First-principles data

Formula  System  Theory  Remark  Core-level Ru 3d5/2 binding-energy shift (relative to the substrate's own line) [eV]
bare RuAl(110)  surface Ru atom (bonded to 6 Al and 4 Ru, and to 2 Cl of the adsorbate; 0.1 Å above the adsorbate-free surface's top heavy atom) beside reacted PCl3 (split into P (on Al and Ru) and 3 × Cl (on Al and Ru)), coverage 1.00 per nm²  RPBE ΔSCF on r2SCAN+rVV10 geometries  its lab check passed, but had no case like this; other products may be lower  0.06